Simulation summary

Q: What does r²SCAN+rVV10 give for F₂ over Ru(0001) partly covered by a (2×2) O adlayer of one-quarter monolayer in hcp threefold hollows (coverage 0.99 per nm², reacted: split into 2 × F (on Ru), 1 F-F bond opened)?
A: The summed Bader charge over the original adsorbate atoms is -1.22 e and the change in surface work function due to the adsorbate is 0.75 eV.

Q: What does r²SCAN+rVV10 give for ClF₃ on the bare tungsten (110) surface (coverage 0.88 per nm², reacted: split into Cl (on W) and 3 × F (on W), 3 Cl-F bonds opened)?
A: The summed Bader charge over the original adsorbate atoms is -2.84 e and the change in surface work function due to the adsorbate is -0.14 eV.